Relaxed structures from a DFT study of Cd on Al's site at the P core of the 30° Shockley partial in AlP (F-43m)

They can include metastable forms and reference structures, such as a clean host or a free molecule. Learned potentials proposed many of the starting structures, and made any amorphous part.

The defect in the dipole's cell (Al287CdP288, charge -3), relaxed in r2SCAN:
576
Lattice="20.7067 -18.9869 0.9243 19.6401 18.9869 -0.847 0 0 15.4947" pbc="T T T"
P 12.082 9.102 -0.37
Al 14.324 9.87 -0.25
Al 27.75 9.88 -0.3
P 16.6 5.914 -0.205
P 23.328 5.916 -0.172
Al 18.836 6.698 -0.171
Al 25.556 6.705 -0.224
P 18.818 9.071 -0.182
P 25.526 9.071 -0.225
Al 21.055 9.86 -0.175
P 14.349 12.247 -0.224
Al 23.295 13.024 -0.164
Al 23.396 3.548 -0.117
P 21.06 12.23 -0.137
Al 16.596 13.028 -0.148
P 16.65 15.399 -0.059
P 23.315 15.389 -0.084
Al 21.302 0.387 0.022
Al 18.897 16.204 -0.034
Al 12.554 -2.81 0.245
Al 25.947 -2.76 0.213
P 28.294 -6.698 0.366
Al 10.372 -6.075 0.447
P 30.56 -3.47 0.359
Al 30.542 -5.869 0.454
P 10.399 -3.76 0.45
P 8.108 -6.758 0.581
Al 5.903 -2.787 0.714
Al 32.831 -2.724 0.793
P 5.944 -0.428 0.925
P 39.755 -0.408 1.036
Al 3.787 0.414 0.962
Al 37.554 0.395 1.093
P 33.001 -0.367 1.18
P 4.049 2.778 1.186
Al 6.351 3.499 1.232
P 6.427 5.897 1.327
Al 33.311 3.614 1.422
P 33.353 5.974 1.466
Al 8.69 6.698 1.477
Al 10.939 9.894 1.544
P 9.271 -0.606 1.618
P 31.083 2.921 1.573
P 13.216 5.906 1.633
Al 28.886 6.761 1.6
P 28.875 9.114 1.619
P 11.126 2.646 1.721
Al 13.293 3.517 1.747
P 26.676 5.926 1.707
Al 15.453 6.694 1.718
P 15.452 9.074 1.698
Al 24.412 9.866 1.72
P 29.004 -0.418 1.848
P 17.811 2.76 1.816
P 24.515 2.758 1.826
Al 20.038 3.546 1.829
Al 26.734 3.554 1.76
P 19.973 5.917 1.772
Al 22.205 6.705 1.765
P 22.178 9.074 1.757
Al 17.693 9.859 1.754
P 17.709 12.233 1.79
P 24.41 12.23 1.755
Al 19.95 13.026 1.809
Al 24.649 0.389 1.937
P 19.991 15.396 1.893
Al 22.23 16.206 1.873
P 15.759 -0.407 1.976
P 22.429 -0.407 1.971
Al 11.405 0.337 1.96
Al 17.96 0.393 1.957
P 18.071 -16.216 2.131
Al 20.307 -15.416 2.096
P 20.334 -3.561 2.103
Al 15.862 -2.772 2.112
Al 22.565 -2.774 2.104
P 20.386 -13.042 2.167
Al 22.633 -12.256 2.175
Al 15.94 -12.239 2.228
P 22.656 -9.88 2.199
Al 18.177 -9.086 2.205
Al 24.906 -9.102 2.245
P 18.157 -6.717 2.189
P 24.894 -6.724 2.213
Al 20.389 -5.931 2.169
P 13.659 -3.591 2.192
P 27.095 -3.556 2.188
Al 29.336 -2.733 2.227
Al 31.061 0.645 2.171
P 15.945 -9.873 2.254
Al 13.69 -5.952 2.251
Al 27.139 -5.928 2.281
Al 9.26 -2.893 2.325
P 29.398 -9.888 2.389
Al 11.483 -9.135 2.367
P 11.484 -6.794 2.382
P 31.668 -6.695 2.423
Al 7.002 -5.96 2.536
Al 33.928 -5.94 2.628
P 7.016 -3.606 2.604
P 33.979 -3.565 2.716
Al 36.249 -2.785 2.812
Al 7.307 0.321 2.781
P 2.673 -0.408 2.868
Al 0.489 0.405 2.924
P 36.451 -0.417 3.016
Al 34.235 0.36 3.111
P 7.562 2.688 3.156
P 34.383 2.752 3.324
P 9.82 5.845 3.442
Al 32.239 6.76 3.422
Al 9.864 3.426 3.5
Al 30.032 3.686 3.544
P 29.994 6.034 3.534
Al 12.06 6.675 3.546
P 12.066 9.074 3.503
Al 25.557 6.716 3.648
P 25.53 9.082 3.648
Al 14.315 9.861 3.623
Al 27.756 9.891 3.57
P 14.466 2.753 3.71
P 27.856 2.762 3.688
Al 16.683 3.545 3.748
P 16.607 5.919 3.67
P 23.329 5.92 3.701
Al 18.843 6.703 3.704
P 18.825 9.075 3.692
Al 21.062 9.866 3.699
P 14.339 12.243 3.652
P 21.071 12.236 3.734
Al 16.59 13.026 3.73
Al 23.307 13.036 3.706
Al 27.966 0.374 3.82
P 21.168 2.757 3.778
Al 23.39 3.55 3.754
P 16.644 15.399 3.825
P 23.345 15.403 3.777
Al 18.896 16.203 3.847
P 19.076 -0.402 3.912
P 25.745 -0.404 3.901
Al 14.617 0.385 3.893
Al 21.293 0.388 3.892
P 21.401 -16.208 4.029
Al 23.657 -15.416 4.042
Al 19.197 -2.769 4.028
P 12.432 -0.449 3.957
Al 16.964 -15.427 4.083
P 17.039 -13.05 4.15
P 23.747 -13.039 4.114
Al 19.273 -12.255 4.113
P 19.292 -9.881 4.138
Al 21.532 -9.094 4.134
P 21.517 -6.721 4.113
Al 17.029 -5.926 4.125
Al 23.759 -5.937 4.137
P 16.976 -3.56 4.063
P 23.704 -3.565 4.061
Al 12.528 -2.802 4.123
Al 25.941 -2.765 4.095
Al 26.016 -12.281 4.172
P 26.036 -9.89 4.193
Al 14.825 -9.083 4.2
P 14.804 -6.72 4.192
P 28.295 -6.691 4.245
P 30.571 -3.462 4.23
P 12.598 -9.871 4.303
Al 28.284 -9.083 4.297
Al 10.351 -5.976 4.305
Al 30.544 -5.865 4.328
P 10.335 -3.634 4.285
P 8.113 -6.744 4.451
Al 5.939 -2.754 4.57
Al 32.862 -2.754 4.658
P 6.029 -0.387 4.685
Al 3.844 0.406 4.776
Al 31.121 0.646 4.764
P 39.74 -0.408 4.934
Al 37.528 0.391 4.991
P 4.098 2.774 5.028
P 33.182 -0.432 5.078
Al 6.405 3.494 5.087
P 6.431 5.892 5.187
Al 33.331 3.621 5.283
P 33.36 5.98 5.335
Al 8.694 6.662 5.349
Al 10.941 9.886 5.418
P 11.035 2.708 5.509
P 31.124 2.902 5.458
P 13.217 5.91 5.514
Al 28.883 6.782 5.485
P 28.871 9.136 5.499
P 9.131 -0.535 5.585
Al 13.264 3.527 5.599
Al 26.727 3.563 5.611
P 19.975 5.916 5.648
P 26.675 5.936 5.578
Al 15.46 6.695 5.592
Al 22.207 6.706 5.639
P 15.452 9.074 5.57
P 22.18 9.076 5.632
Al 17.696 9.86 5.626
Al 24.413 9.87 5.595
P 24.409 12.234 5.629
P 17.819 2.758 5.703
P 24.51 2.762 5.694
Al 20.044 3.545 5.711
P 17.718 12.234 5.661
Al 19.96 13.031 5.68
Al 22.263 16.213 5.738
P 22.409 -0.409 5.843
P 29.181 -0.355 5.754
Al 11.23 0.345 5.848
Al 17.936 0.389 5.836
Al 24.621 0.392 5.815
P 20.016 15.402 5.761
P 15.719 -0.401 5.865
P 18.063 -16.219 6.008
Al 20.301 -15.419 5.974
P 20.385 -13.043 6.043
Al 20.387 -5.93 6.042
P 20.329 -3.562 5.975
Al 15.837 -2.766 5.992
Al 22.559 -2.775 5.978
Al 22.633 -12.253 6.051
Al 15.945 -12.234 6.099
P 15.947 -9.869 6.125
P 22.657 -9.877 6.074
Al 18.177 -9.084 6.078
Al 24.907 -9.096 6.115
P 18.155 -6.716 6.06
P 24.902 -6.716 6.086
Al 13.672 -5.929 6.132
P 13.625 -3.569 6.081
P 27.119 -3.534 6.062
Al 29.365 -2.698 6.101
P 29.408 -9.921 6.246
Al 11.466 -9.073 6.245
Al 27.148 -5.912 6.157
Al 9.21 -2.756 6.211
P 11.445 -6.713 6.261
P 31.665 -6.703 6.296
Al 6.996 -5.947 6.404
Al 33.924 -5.944 6.511
P 7.006 -3.6 6.471
P 33.968 -3.568 6.612
Al 7.273 0.366 6.631
Al 36.236 -2.781 6.695
P 2.761 -0.399 6.727
Al 0.553 0.399 6.787
P 36.413 -0.41 6.923
Al 34.198 0.411 7.042
P 7.529 2.725 7.051
P 34.385 2.783 7.205
P 9.815 5.859 7.328
Al 32.235 6.759 7.285
Al 9.823 3.451 7.362
Al 30.007 3.641 7.394
P 30 6.001 7.397
Al 12.06 6.677 7.431
P 12.067 9.075 7.38
Al 27.754 9.911 7.447
P 16.601 5.915 7.546
Al 25.559 6.718 7.524
P 25.532 9.086 7.523
Al 14.317 9.856 7.498
P 14.346 12.235 7.524
Al 27.985 0.419 7.636
P 14.423 2.754 7.57
P 27.825 2.784 7.551
Al 16.657 3.54 7.616
Al 23.399 3.552 7.631
P 23.331 5.922 7.576
Al 18.839 6.701 7.579
P 18.823 9.075 7.566
Al 21.061 9.868 7.573
P 21.073 12.24 7.609
Al 16.596 13.023 7.6
Al 23.312 13.041 7.582
P 25.767 -0.393 7.746
P 21.178 2.756 7.656
P 16.658 15.396 7.689
P 23.356 15.41 7.658
Al 18.911 16.201 7.712
P 19.073 -0.405 7.78
Al 14.551 0.385 7.783
Al 21.29 0.386 7.768
P 21.429 -16.211 7.89
Al 23.69 -15.424 7.894
P 16.97 -3.563 7.93
P 23.71 -3.56 7.93
Al 19.192 -2.772 7.899
P 12.336 -0.405 7.853
Al 16.97 -15.419 7.961
P 17.042 -13.044 8.023
P 23.754 -13.045 7.981
Al 19.276 -12.251 7.986
Al 26.018 -12.279 8.038
P 19.295 -9.878 8.01
Al 21.533 -9.09 8.006
P 21.519 -6.717 7.984
Al 17.025 -5.929 7.995
Al 23.76 -5.933 8.007
Al 12.478 -2.762 8.009
Al 25.947 -2.755 7.96
P 26.037 -9.891 8.059
Al 14.822 -9.086 8.069
P 14.8 -6.724 8.056
P 28.295 -6.708 8.112
P 30.56 -3.475 8.107
P 12.59 -9.865 8.159
Al 28.29 -9.103 8.161
Al 10.318 -5.887 8.204
Al 30.542 -5.874 8.202
P 10.26 -3.522 8.211
P 8.104 -6.722 8.328
Al 5.96 -2.765 8.448
Al 32.83 -2.727 8.542
P 6.131 -0.398 8.586
Al 3.92 0.4 8.666
P 39.781 -0.411 8.786
Al 37.573 0.392 8.843
P 32.997 -0.37 8.929
P 4.097 2.775 8.903
Al 6.381 3.537 8.974
P 6.423 5.923 9.064
Al 33.31 3.614 9.165
P 33.353 5.975 9.202
Al 8.691 6.671 9.243
P 10.996 2.698 9.348
P 31.083 2.92 9.318
Al 28.887 6.774 9.346
Al 10.942 9.888 9.297
P 13.208 5.898 9.395
P 15.448 9.069 9.447
P 28.872 9.13 9.364
Al 13.239 3.51 9.475
Al 26.736 3.559 9.507
P 19.973 5.916 9.521
P 26.678 5.932 9.453
Al 15.452 6.688 9.471
Al 22.205 6.707 9.512
P 22.18 9.076 9.505
Al 17.692 9.858 9.501
Al 24.412 9.872 9.469
P 17.714 12.234 9.537
P 24.41 12.237 9.507
P 29.003 -0.419 9.593
P 17.814 2.756 9.563
P 24.518 2.761 9.573
Al 20.039 3.544 9.578
Al 19.957 13.03 9.554
P 20.011 15.402 9.638
Al 22.258 16.213 9.615
P 15.721 -0.407 9.719
P 22.431 -0.407 9.709
Al 17.934 0.387 9.697
Al 24.65 0.391 9.68
Al 20.313 -15.42 9.834
P 20.334 -3.562 9.843
Al 22.565 -2.775 9.848
Al 11.199 0.349 9.82
P 18.077 -16.218 9.874
P 20.39 -13.045 9.912
Al 22.636 -12.255 9.919
P 22.656 -9.88 9.944
Al 18.177 -9.086 9.949
P 18.157 -6.718 9.929
Al 20.389 -5.931 9.914
P 13.621 -3.579 9.93
P 27.095 -3.555 9.932
Al 15.832 -2.771 9.857
Al 31.059 0.645 9.919
Al 15.941 -12.238 9.971
P 15.947 -9.873 9.993
Al 24.905 -9.101 9.986
P 24.894 -6.724 9.957
Al 13.671 -5.935 9.995
Al 27.138 -5.926 10.022
Al 29.336 -2.733 9.972
P 29.408 -9.913 10.122
Al 11.465 -9.075 10.103
P 11.442 -6.714 10.115
P 31.668 -6.701 10.17
Al 7 -5.944 10.289
Al 9.228 -2.746 10.258
Al 33.928 -5.944 10.375
P 7.014 -3.595 10.367
P 33.981 -3.569 10.462
Al 36.252 -2.787 10.556
P 2.767 -0.398 10.591
Al 7.226 0.395 10.587
Al 0.553 0.397 10.656
P 9.305 -0.507 10.83
P 36.454 -0.418 10.758
Al 34.238 0.361 10.853
P 7.487 2.758 10.924
P 34.386 2.752 11.065
Al 9.808 3.425 11.236
P 9.807 5.848 11.209
Al 32.239 6.757 11.152
Al 30.032 3.685 11.289
P 29.994 6.034 11.276
Al 12.049 6.669 11.312
P 12.064 9.071 11.256
Al 27.755 9.89 11.32
P 14.442 2.74 11.429
P 27.856 2.761 11.434
P 16.6 5.912 11.419
P 23.329 5.919 11.448
Al 25.557 6.716 11.394
P 18.821 9.071 11.439
P 25.529 9.081 11.395
Al 14.312 9.857 11.374
Al 21.058 9.863 11.446
P 14.34 12.24 11.399
P 21.17 2.755 11.524
Al 16.663 3.537 11.48
Al 23.391 3.549 11.501
Al 18.837 6.698 11.452
P 21.067 12.234 11.483
Al 16.59 13.025 11.476
Al 23.303 13.033 11.458
P 23.336 15.4 11.538
P 19.086 -0.405 11.638
P 25.745 -0.405 11.645
Al 21.299 0.386 11.629
Al 27.966 0.373 11.565
P 16.647 15.399 11.569
Al 18.9 16.204 11.586
P 12.441 -0.454 11.743
Al 14.62 0.372 11.669
P 21.412 -16.213 11.759
Al 16.969 -15.428 11.826
Al 23.663 -15.42 11.76
P 16.978 -3.566 11.791
P 23.704 -3.567 11.806
Al 19.198 -2.771 11.766
Al 25.941 -2.766 11.84
P 17.041 -13.05 11.893
P 23.751 -13.041 11.853
Al 19.276 -12.257 11.857
Al 26.013 -12.266 11.924
P 19.294 -9.882 11.882
P 26.034 -9.879 11.934
Al 14.827 -9.089 11.937
Al 21.534 -9.095 11.88
P 14.807 -6.728 11.919
P 21.518 -6.722 11.858
Al 17.03 -5.931 11.863
Al 23.759 -5.939 11.882
Al 12.522 -2.8 11.888
P 12.598 -9.875 12.013
Al 28.285 -9.08 12.029
P 28.295 -6.689 11.98
P 30.571 -3.46 11.974
Al 10.348 -5.975 12.102
Al 30.545 -5.863 12.073
P 10.326 -3.635 12.146
P 8.109 -6.745 12.205
Al 5.933 -2.776 12.325
Al 32.863 -2.752 12.402
P 6.046 -0.412 12.492
Al 31.119 0.646 12.51
Al 3.859 0.405 12.564
P 39.756 -0.406 12.655
Al 37.539 0.392 12.725
P 33.181 -0.429 12.82
P 4.044 2.779 12.767
Al 6.319 3.538 12.845
P 6.421 5.927 12.941
Al 33.333 3.619 13.025
P 11.03 2.61 13.129
P 33.36 5.979 13.07
Al 8.689 6.705 13.114
P 31.125 2.902 13.203
Al 28.881 6.768 13.231
P 28.872 9.119 13.243
Al 10.94 9.897 13.168
Al 13.218 3.473 13.32
P 13.197 5.876 13.267
P 26.672 5.928 13.324
Al 15.438 6.677 13.34
P 15.446 9.061 13.318
Al 24.408 9.86 13.343
P 17.816 2.759 13.438
P 24.508 2.758 13.441
Al 26.726 3.557 13.358
P 19.974 5.915 13.394
Al 22.205 6.703 13.385
P 22.175 9.071 13.379
Al 17.688 9.852 13.373
P 17.71 12.228 13.408
P 24.4 12.222 13.381
Al 19.951 13.026 13.427
P 29.179 -0.355 13.5
Al 20.04 3.546 13.453
P 19.998 15.397 13.51
Al 22.239 16.21 13.491
P 15.792 -0.414 13.593
P 22.41 -0.411 13.586
Al 11.171 0.306 13.629
Al 17.982 0.393 13.572
Al 24.621 0.388 13.561
Al 20.309 -15.42 13.712
P 20.33 -3.563 13.717
Al 15.866 -2.778 13.731
Al 22.56 -2.777 13.723
P 18.069 -16.218 13.75
P 20.387 -13.045 13.787
Al 22.636 -12.258 13.795
Al 15.946 -12.236 13.842
P 22.659 -9.879 13.82
Al 18.178 -9.086 13.822
P 18.156 -6.718 13.802
P 24.902 -6.717 13.834
Al 20.388 -5.932 13.787
P 13.667 -3.604 13.806
P 27.119 -3.535 13.806
Al 29.365 -2.698 13.847
P 15.947 -9.872 13.866
Al 24.91 -9.098 13.866
Al 13.695 -5.96 13.871
Al 27.149 -5.914 13.9
P 29.4 -9.884 13.98
Al 11.483 -9.139 13.976
P 11.488 -6.801 13.985
P 31.666 -6.693 14.041
Al 9.217 -2.889 14.135
Al 6.99 -5.974 14.16
P 6.981 -3.624 14.243
Al 33.925 -5.938 14.256
P 33.969 -3.563 14.356
Al 36.236 -2.777 14.438
P 2.719 -0.402 14.477
Al 0.522 0.403 14.529
Al 7.051 0.378 14.508
P 36.414 -0.405 14.658
P 9.183 -0.591 14.808
Al 34.199 0.415 14.782
P 7.342 2.694 14.768
P 34.386 2.788 14.951
Al 32.241 6.734 15.032
Al 30.007 3.634 15.141
P 9.81 5.991 15.067
P 30 5.992 15.144
Cd 9.779 3.429 15.159
Al 12.045 6.705 15.17
P 14.428 2.747 15.303
P 27.823 2.779 15.299
Al 27.983 0.415 15.385
P 21.174 2.755 15.4
Al 16.655 3.54 15.352
P 12.495 -0.453 15.523
P 19.092 -0.404 15.531
P 25.764 -0.397 15.495
Al 14.66 0.385 15.5
P 21.411 -16.21 15.643
Al 19.205 -2.772 15.647
Al 16.973 -15.418 15.706
Al 23.67 -15.421 15.654
P 23.75 -13.043 15.732
Al 19.276 -12.252 15.732
P 21.518 -6.718 15.732
Al 17.035 -5.934 15.743
P 16.987 -3.568 15.677
P 23.708 -3.561 15.678
P 17.04 -13.042 15.77
Al 26.016 -12.279 15.802
P 19.293 -9.878 15.757
P 26.036 -9.889 15.815
Al 14.827 -9.099 15.816
Al 21.534 -9.092 15.754
P 14.814 -6.737 15.805
Al 23.76 -5.934 15.756
P 12.602 -9.898 15.905
Al 28.289 -9.093 15.911
